| Formula | Symmetry | System | Functional | Remark | Surface energy [J/m²] |
|---|---|---|---|---|---|
| PtPSCl | Pc | (010) surface | DFT-r2SCAN | - | 0.73 |
| (120)-oriented PdPt7S8 surface | P-4 | - | DFT-r2SCAN | may be polar | 1.13 |
| In4GaN5 | P21 | (001) surface | r2SCAN+rVV10 | - | 1.79 |
| (01-12)-oriented Ni2BeSi2 surface | P-3m1 | non-spin-polarized | DFT-r2SCAN | - | 1.85 |
| (110)-oriented Ba4Pb3Ti4Nb4O24 surface | P-42m | - | DFT-r2SCAN | - | 1.04 |
| (01-15)-oriented CaScTa2O3N3 surface | R3 | - | DFT-r2SCAN | - | 1.51 |
| (010)-oriented Mo2Ir3B5 surface | Imm2 | - | DFT-r2SCAN | - | 2.90 |
| C40 VSi2 | P6422 | (11-21) surface | DFT-PBEsol | - | 2.23 |